Calculated properties

According to r2SCAN, the (10-3) surface of B3O2F5 [P21] has a specific surface energy of 0.11 J m⁻².